{"compound": "Ba2NiIrO6", "space_group": "P3m1", "method": "r²SCAN+U", "G [GPa]": 55, "elastic modulus (E) [GPa]": 142}
{"compound": "magnesium platinum oxide MgPt₃O₆", "space_group": "Cmmm", "method": "r2SCAN meta-GGA", "G [GPa]": 78, "elastic modulus (E) [GPa]": 209}
{"compound": "Hf₁₂Re₅Os₄Au₅ intermetallic", "space_group": "Cmmm", "method": "r2SCAN meta-GGA", "G [GPa]": 96, "elastic modulus (E) [GPa]": 249}
{"compound": "YSc₂Ge₆SbTe₁₂", "space_group": "C2/m", "method": "r²SCAN+rVV10", "G [GPa]": 26, "elastic modulus (E) [GPa]": 63}
{"compound": "Y₂NiIr intermetallic", "space_group": "Fm3̄m", "method": "r2SCAN meta-GGA", "G [GPa]": 43, "elastic modulus (E) [GPa]": 114}
{"compound": "BeGaSiN3", "space_group": "Cc", "method": "r2SCAN meta-GGA", "G [GPa]": 155, "elastic modulus (E) [GPa]": 377}
{"compound": "LiAl₃P₂Te₂", "space_group": "P4̄m2", "method": "r²SCAN+rVV10", "G [GPa]": 23, "elastic modulus (E) [GPa]": 60}
{"compound": "NiCu₂Be₂ intermetallic", "space_group": "P4/mmm", "method": "r2SCAN meta-GGA", "G [GPa]": 70, "elastic modulus (E) [GPa]": 185}
{"compound": "rubidium vanadium oxide Rb₂V₃O₈", "space_group": "P4bm", "method": "r²SCAN+U", "G [GPa]": 21, "elastic modulus (E) [GPa]": 55}
{"compound": "SrBe3O4", "space_group": "P6322", "method": "r2SCAN meta-GGA", "G [GPa]": 80, "elastic modulus (E) [GPa]": 204}
{"compound": "KBa4C12H8", "space_group": "P-3m1", "method": "r²SCAN+rVV10", "G [GPa]": 45, "elastic modulus (E) [GPa]": 109}
{"compound": "Pt5Cu", "space_group": "I4/mmm", "method": "r2SCAN meta-GGA", "G [GPa]": 73, "elastic modulus (E) [GPa]": 200}
{"compound": "iron palladium", "space_group": "C2/m", "method": "r2SCAN meta-GGA", "G [GPa]": 52, "elastic modulus (E) [GPa]": 141}
{"compound": "PdBi₂ intermetallic", "space_group": "Pa3̄", "method": "r2SCAN meta-GGA", "G [GPa]": 17, "elastic modulus (E) [GPa]": 48}
{"compound": "calcium scandium aluminum oxide Ca₂ScAlO₅", "space_group": "Pnma", "method": "r2SCAN meta-GGA", "G [GPa]": 69, "elastic modulus (E) [GPa]": 176}
{"compound": "CaTe₂O₇", "space_group": "Imma", "method": "r2SCAN meta-GGA", "G [GPa]": 80, "elastic modulus (E) [GPa]": 192}
{"compound": "yttrium gallium telluride YGaTe", "space_group": "P4/nmm", "method": "r²SCAN+rVV10", "G [GPa]": 29, "elastic modulus (E) [GPa]": 74}
{"compound": "Ti₃Te₂S₄", "space_group": "P3̄m1", "method": "r²SCAN+rVV10", "G [GPa]": 25, "elastic modulus (E) [GPa]": 61}
{"compound": "Ba8Bi3AsSe2", "space_group": "C2", "method": "r2SCAN meta-GGA", "G [GPa]": 16, "elastic modulus (E) [GPa]": 39}
{"compound": "nickel platinum oxide Ni₅Pt₃O₁₂", "space_group": "P1", "method": "r2SCAN meta-GGA", "G [GPa]": 92, "elastic modulus (E) [GPa]": 243}
{"compound": "zinc beryllium sulfide ZnBe₂S₃", "space_group": "Cmc2₁", "method": "r²SCAN+rVV10", "G [GPa]": 55, "elastic modulus (E) [GPa]": 138}
{"compound": "ZrAuIn", "space_group": "F-43m", "method": "DFT-LDA", "G [GPa]": 57, "elastic modulus (E) [GPa]": 150}
{"compound": "CuAu₅Tl₃As₄P₂", "space_group": "P2₁/m", "method": "r2SCAN meta-GGA", "G [GPa]": 18, "elastic modulus (E) [GPa]": 48}
{"compound": "PbHg₁₀Ge₄Te₂₀", "space_group": "I4̄", "method": "r²SCAN+rVV10", "G [GPa]": 15, "elastic modulus (E) [GPa]": 39}